When the reaction O-H* + SiH4 → O-SiH3* + H2 on OH-terminated amorphous HfO₂ (6.7 OH nm⁻²) (1.19 nm² cell, gas at 10 Pa) is calculated with transition-state theory on optB88-vdW//r2SCAN+rVV10 (remark: r2SCAN+rVV10 missed its lab check on sticking probabilities; one patch of a glass that a learned potential made), the Arrhenius activation energy of the reaction from the adsorbed state (250 °C) is 0.76 eV, the log10 of the rate constant of the reaction from the adsorbed state in s⁻¹ (250 °C) is 3.9, the log10 of the reverse rate constant in s⁻¹ (250 °C) is -0.3 and the log10 of the reaction probability per collision (250 °C) is -7.3.
When the reaction O-H* + Ru(EtCp)(dmpd) → O-Ru(EtCp)* + Hdmpd (Ru(EtCp)(dmpd) = (2,4-dimethylpentadienyl)(ethylcyclopentadienyl)ruthenium) at a full inhibitor layer of bis(dimethylamino)dimethylsilane (bound by SiMe2(NMe2)2 + H* → SiC4H12N* + C2H7N; 0.7 per nm²) on methylated amorphous SiO2 (a model of SiOCH), with 2.8 Si-CH3 and 1.4 OH per nm² (1.45 nm² cell, gas at 10 Pa) is calculated with transition-state theory on HSE06-D3(BJ)//r2SCAN+rVV10 (remark: not checked against measurements; from a constrained structure, not a true saddle; one patch of a glass that a learned potential made; the slab may have a lower form; the top may be a constrained point on the way into the layer; with estimated vibrations), the Arrhenius activation energy of the reaction from the adsorbed state (250 °C) is 1.96 eV, the log10 of the rate constant of the reaction from the adsorbed state in s⁻¹ (250 °C) is -5.1, the log10 of the reverse rate constant in s⁻¹ (250 °C) is 5.8 and the log10 of the reaction probability per collision (250 °C) is -17.2.
We ran transition-state theory on r2SCAN+rVV10 on the reaction Mo(CO)6 → Mo(CO)5* + CO at a full inhibitor layer of butyl(dimethylamino)dimethylsilane (bound by SiMe2(nBu)(NMe2) + H* → SiC6H15* + C2H7N; 2.7 per nm²), less one molecule per cell, on OH-terminated amorphous Al₂O₃ (7.2 OH nm⁻²) (1.11 nm² cell, gas at 10 Pa) (remark: not checked against measurements; one patch of a glass that a learned potential made; the reference layer relaxed to a lower form; the slab has a lower form; with estimated vibrations) and found that its Arrhenius activation energy of the reaction from the adsorbed state (250 °C) is 1.57 eV, its log10 of the prefactor of the reaction from the adsorbed state in s⁻¹ (250 °C) is 12.3, its log10 of the rate constant of the reaction from the adsorbed state in s⁻¹ (250 °C) is -2.8, its log10 of the reverse rate constant in s⁻¹ (250 °C) is 4.6 and its log10 of the reaction probability per collision (250 °C) is -15.8.
We ran transition-state theory on r2SCAN+rVV10 on the reaction Ru(EtCp)(NC4H4) → C11H12NRu* + H* (by C-H scission; Ru(EtCp)(NC4H4) = (ethylcyclopentadienyl)(pyrrolyl)ruthenium) on bare W(110) (1.13 nm² cell, gas at 10 Pa) (remark: this method missed its lab check on sticking probabilities; crowded by its periodic images; the adsorbed molecule has a nearly broken bond; with estimated vibrations) and found that its Arrhenius activation energy of the reaction from the adsorbed state (250 °C) is 1.36 eV, its log10 of the prefactor of the reaction from the adsorbed state in s⁻¹ (250 °C) is 13.0 and its log10 of the rate constant of the reaction from the adsorbed state in s⁻¹ (250 °C) is -0.1.
We ran transition-state theory on rev-vdW-DF2//r2SCAN+rVV10 on the reaction MeSH → SMe* + H* (by S-H scission, opening one of the surface's Si-N bonds; MeSH = methanethiol) on non-crystalline Si₃N₄ with 4.3 surface NH₂ and 4.3 surface NH per square nanometer (1.16 nm² cell, gas at 10 Pa) (remark: this method missed its lab check on sticking probabilities; its edge-sharing tetrahedra may be unusually reactive; one patch of a glass that a learned potential made; the slab has a lower form; with estimated vibrations) and found that its Arrhenius activation energy of the reaction from the adsorbed state (250 °C) is 0.62 eV, its log10 of the rate constant of the reaction from the adsorbed state in s⁻¹ (250 °C) is 7.2, its log10 of the reverse rate constant in s⁻¹ (250 °C) is 8.3 and its log10 of the forward rate per site in s⁻¹, ignoring the reverse reaction (250 °C) is 0.4.
When the reaction Ru(chd)(CO)3 → Ru(chd)(CO)3* (between the inhibitors; Ru(chd)(CO)3 = tricarbonyl(1,3-cyclohexadiene)ruthenium) at a full inhibitor layer of 3-hexyne (bound by hexyne → C6H9* + ½ H2; 3.2 per nm²), less one molecule per cell, on clean Ru(0001) (1.57 nm² cell, gas at 10 Pa) is calculated with transition-state theory on r2SCAN+rVV10 (remark: not checked against measurements; from a constrained structure, not a true saddle; the inhibitors move aside, over an unknown barrier; the top may be a constrained point on the way into the layer; with estimated vibrations), the Arrhenius activation energy of the reaction from the adsorbed state (250 °C) is 0.33 eV, the log10 of the prefactor of the reaction from the adsorbed state in s⁻¹ (250 °C) is 10.6, the log10 of the rate constant of the reaction from the adsorbed state in s⁻¹ (250 °C) is 7.5 and the log10 of the reaction probability per collision (250 °C) is -5.9.
When the reaction Hf(NMe2)4 → C8H23HfN4* + H* (by C-H scission; Hf(NMe2)4 = tetrakis(dimethylamido)hafnium) at a full inhibitor layer of diethyl sulfide (bound by Et2S → C4H9S* + ½ H2; 2.7 per nm²) on clean Cu(111) (1.48 nm² cell, gas at 10 Pa) is calculated with transition-state theory on optB88-vdW//r2SCAN+rVV10 (remark: not checked against measurements; the inhibitors move aside, over an unknown barrier; with estimated vibrations), the Arrhenius activation energy of the reaction from the adsorbed state (250 °C) is 1.74 eV, the log10 of the rate constant of the reaction from the adsorbed state in s⁻¹ (250 °C) is -6.8 and the log10 of the reaction probability per collision (250 °C) is -18.0.
We ran transition-state theory on rev-vdW-DF2//r2SCAN+rVV10 on the reaction F* + HfCl4 → Cl* + HfFCl3 on TiN(111):F (one F in each N site of the next layer to grow) (0.93 nm² cell, gas at 10 Pa) (remark: this method missed its lab check on sticking probabilities) and found that its Arrhenius activation energy of the reaction from the adsorbed state (250 °C) is 1.14 eV, its log10 of the rate constant of the reaction from the adsorbed state in s⁻¹ (250 °C) is 0.8, its log10 of the reverse rate constant in s⁻¹ (250 °C) is -1.4 and its log10 of the reaction probability per collision (250 °C) is -13.2.